1. Li₃Mg₂Si₅ (P4/mmm): r2SCAN meta-GGA width of the hyperbolic range of photon energy 0.57 eV, chroma C* 4, lightness L* 81, redness a* -4, yellowness b* 1, least plasma energy over polarisations 4.62 eV
2. Sr₂LaO₃ (R3̄m): r²SCAN+rVV10 width of the hyperbolic range of photon energy 0.00 eV, chroma C* 15, lightness L* 41, redness a* -13, yellowness b* 7, share of sunlight that a flat surface absorbs 84 %
3. Mg₄Zr₁₂C₃N₁₃ (R3̄m): r2SCAN meta-GGA width of the hyperbolic range of photon energy 0.00 eV, chroma C* 26, lightness L* 41, redness a* 20, yellowness b* -17, least plasma energy over polarisations 4.67 eV
4. CaPd3P (Aea2): r2SCAN meta-GGA width of the hyperbolic range of photon energy 0.00 eV, chroma C* 6, lightness L* 74, redness a* 2, yellowness b* 6, least plasma energy over polarisations 2.57 eV
5. Cu37Ga9Si6 (P3): r2SCAN meta-GGA width of the hyperbolic range of photon energy 0.00 eV, chroma C* 5, lightness L* 83, redness a* 1, yellowness b* 5, least plasma energy over polarisations 4.49 eV
6. Sc₃Sb₂S (P3̄m1): r²SCAN+rVV10 width of the hyperbolic range of photon energy 0.14 eV, chroma C* 4, lightness L* 71, redness a* 1, yellowness b* 4, least plasma energy over polarisations 2.21 eV
7. LiCu (Pm3̄m): r2SCAN meta-GGA width of the hyperbolic range of photon energy 0.00 eV, chroma C* 10, lightness L* 92, redness a* 1, yellowness b* 10, least plasma energy over polarisations 7.94 eV
8. NiCu3Ga4Al4 (P-43m): r2SCAN meta-GGA width of the hyperbolic range of photon energy 0.00 eV, chroma C* 28, lightness L* 69, redness a* 20, yellowness b* -19, least plasma energy over polarisations 8.02 eV
9. Pt₃AuIn₇Sn (R3m): r²SCAN+rVV10 width of the hyperbolic range of photon energy 0.00 eV, chroma C* 9, lightness L* 77, redness a* 9, yellowness b* 0.0, least plasma energy over polarisations 6.76 eV
10. cubic perovskite SrCoO3 (Pm-3m): r2SCAN meta-GGA width of the hyperbolic range of photon energy 0.00 eV, chroma C* 20, lightness L* 79, redness a* -1, yellowness b* 20, least plasma energy over polarisations 4.52 eV
11. Sc₄SbSeBr₄ (P3̄m1): r2SCAN meta-GGA width of the hyperbolic range of photon energy 0.84 eV, chroma C* 23, lightness L* 52, redness a* 12, yellowness b* 20, least plasma energy over polarisations 0.03 eV
12. Cs₃AgAu₃ (Cmcm): r2SCAN meta-GGA width of the hyperbolic range of photon energy 0.11 eV, chroma C* 4, lightness L* 64, redness a* 0.00, yellowness b* 4, least plasma energy over polarisations 1.26 eV
13. Li3Y4MgSn4Bi4 (P-4m2): r²SCAN+rVV10 width of the hyperbolic range of photon energy 0.00 eV, chroma C* 11, lightness L* 69, redness a* 9, yellowness b* -6, least plasma energy over polarisations 1.54 eV
14. ThOBr (P4/nmm): r²SCAN+rVV10 width of the hyperbolic range of photon energy 0.00 eV, chroma C* 26, lightness L* 48, redness a* -2, yellowness b* 26, least plasma energy over polarisations 0.73 eV
15. Ca2InSb13 (Fm-3m): r²SCAN+rVV10 width of the hyperbolic range of photon energy 0.00 eV, chroma C* 4, lightness L* 94, redness a* 0.00, yellowness b* 4, least plasma energy over polarisations 4.69 eV
16. LiPt₂Ga₄ (R3̄m): r2SCAN meta-GGA width of the hyperbolic range of photon energy 0.00 eV, chroma C* 21, lightness L* 79, redness a* 8, yellowness b* 19, least plasma energy over polarisations 7.75 eV
17. Ta₃Si₂ (P4/mbm): r²SCAN+rVV10 width of the hyperbolic range of photon energy 0.00 eV, chroma C* 6, lightness L* 78, redness a* -1, yellowness b* 6, least plasma energy over polarisations 3.02 eV
18. Na₂Zn₉Al₈ (P6₃/mmc): r2SCAN meta-GGA width of the hyperbolic range of photon energy 0.00 eV, chroma C* 0.0, lightness L* 92, redness a* 0.00, yellowness b* 0.0, least plasma energy over polarisations 3.33 eV
19. Y₅Ge₂Te₂ (Cmce): r2SCAN meta-GGA width of the hyperbolic range of photon energy 0.00 eV, chroma C* 4, lightness L* 68, redness a* -4, yellowness b* 1, least plasma energy over polarisations 1.94 eV
20. Ti₈C₃N₅ (R3̄m): r2SCAN meta-GGA width of the hyperbolic range of photon energy 0.00 eV, chroma C* 7, lightness L* 59, redness a* 5, yellowness b* -5, least plasma energy over polarisations 5.84 eV
21. LiPd2Al4 (R3m): r2SCAN meta-GGA width of the hyperbolic range of photon energy 0.00 eV, chroma C* 4, lightness L* 78, redness a* 0.00, yellowness b* 4, least plasma energy over polarisations 5.98 eV
22. MnPtAl (P6₃/mmc): r2SCAN meta-GGA width of the hyperbolic range of photon energy 0.00 eV, chroma C* 6, lightness L* 79, redness a* 0.00, yellowness b* 6, least plasma energy over polarisations 6.29 eV
23. SbTe (Fm3̄m): r²SCAN+rVV10 width of the hyperbolic range of photon energy 0.00 eV, chroma C* 3, lightness L* 96, redness a* 1, yellowness b* 2, least plasma energy over polarisations 10.42 eV
24. Ti₃N₂ (Pnma): r2SCAN meta-GGA width of the hyperbolic range of photon energy 0.00 eV, chroma C* 2, lightness L* 80, redness a* -1, yellowness b* 2, least plasma energy over polarisations 2.19 eV
25. Tl₃TaS₂ (P6̄m2): r²SCAN+rVV10 width of the hyperbolic range of photon energy 0.00 eV, chroma C* 17, lightness L* 82, redness a* -2, yellowness b* 17, least plasma energy over polarisations 2.99 eV
26. Ta₂Zn₃Al₁₄Ge (P2₁/m): r2SCAN meta-GGA width of the hyperbolic range of photon energy 0.00 eV, chroma C* 1, lightness L* 89, redness a* 0.00, yellowness b* 1, least plasma energy over polarisations 2.08 eV
27. Y₇Cu₂P₃S₅ (P3m1): r2SCAN meta-GGA width of the hyperbolic range of photon energy 0.02 eV, chroma C* 7, lightness L* 60, redness a* 6, yellowness b* 4, least plasma energy over polarisations 1.91 eV
28. CuGa₂ (Fm3̄m): r2SCAN meta-GGA width of the hyperbolic range of photon energy 0.00 eV, chroma C* 15, lightness L* 84, redness a* -7, yellowness b* -13, least plasma energy over polarisations 9.13 eV
29. Ag₂AlO₂ (P3̄m1): r2SCAN meta-GGA width of the hyperbolic range of photon energy 0.57 eV, chroma C* 21, lightness L* 64, redness a* 3, yellowness b* 20, least plasma energy over polarisations 0.82 eV
30. HgTe₂ (P4̄m2): r²SCAN+rVV10 width of the hyperbolic range of photon energy 0.00 eV, chroma C* 3, lightness L* 83, redness a* -2, yellowness b* 3, least plasma energy over polarisations 3.46 eV
31. Zr₈N₇ (C2/m): r2SCAN meta-GGA width of the hyperbolic range of photon energy 0.00 eV, chroma C* 8, lightness L* 87, redness a* -1, yellowness b* 8, least plasma energy over polarisations 3.45 eV
32. Ga3Al (P42/mnm): r2SCAN meta-GGA width of the hyperbolic range of photon energy 0.00 eV, chroma C* 1, lightness L* 91, redness a* 0.00, yellowness b* -1, least plasma energy over polarisations 4.92 eV